ordered AlSe0.5S0.5, sheet
functional: DFT (PBE)
electron affinity: 3.93 eV

Ca2H3PO6 in P-62m, uniaxially strained by +3.6% along [0001]
functional: MACE-MPA-0 (machine-learned potential)
volume: 11.4 Å³ per atom

In2S3 (indium sulfide), sheet
functional: PBE+D3
mean in-plane Young's modulus of the sheet: 84.46 N/m

GaY3N4 in Pm
functional: PET-OMAD-S (machine-learned potential)
volume: 15.6 Å³ per atom

TiMoS3Se in P3m1
functional: DFT-LDA
remark: doubtful: it includes the strain energy of another functional's geometry
formation energy: -1.11 eV per atom

BN, sheet, +1% equibiaxial in-plane strain
functional: PET-OMat-S (machine-learned potential)
lowest optical phonon at the zone centre (negative if imaginary): 789.4 cm⁻¹

4H-ZnS, P63mc (form 2) before relaxation
functional: DFT (PBEsol)
formation energy: -0.83 eV per atom
experiment: ZnS (β, F-43m): formation enthalpy = -203 kJ/mol

BaCaZr2O6 (barium calcium zirconium oxide) in I-42m
functional: DFT (PBEsol)
formation energy: -3.38 eV per atom

V3CrO8 (vanadium chromium oxide) in C2/m, biaxial ε_∥ = -1.5%, (100) plane
functional: DFT (PBE)
volume: 9.8 Å³ per atom

intermetallic Ag3In3Bi2 in Pm, at p = 4.5 GPa
functional: DFT (PBEsol)
density of states within about 0.2 eV of the Fermi level: 0.363 states/eV per atom

MnCo4O5 (manganese cobalt oxide) in P3m1
functional: r2SCAN meta-GGA
largest spin moment on one atom: 4.410 μB

NbWS2Se2, sheet, +1% uniaxial strain along the shortest lattice vector, other dimensions fixed
functional: DFT (PBE)
remark: doubtful
work function: 5.37 eV

InGa2N3 (indium gallium nitride) in P6_3mc
functional: DFT (PBEsol)
bulk modulus: 164 GPa

intermetallic CoTa2 in Fm-3m
functional: RPBE
net magnetic moment: 0.27 μB per atom

2H-SiC in P63mc
functional: PET-OMat-S (machine-learned potential)
energy relative to the Cm structure: -262.9 meV/atom

SbAsNb2O8 in P1
functional: PET-OMat-S (machine-learned potential)
remark: without LO-TO splitting
highest zone-center phonon frequency: 763 cm⁻¹